DFT results

rev-vdW-DF2 run on TaMoSe2Te2 [P-6m2], Bi_Te defect, substitution level 1/8 finished: unit cell dimension a = 3.467 angstrom, cell length c = 13.55 angstrom, mean distance between the dopant and its 3 nearest neighbours = 2.915 angstrom, change in average atomic volume = -0.242 %
rigid-ion Morse (force field) run on Mg2ZnO3 (0 0 1) [C2/m], t_film = 11.3 Å finished: E_surf = 1.58 J/m^2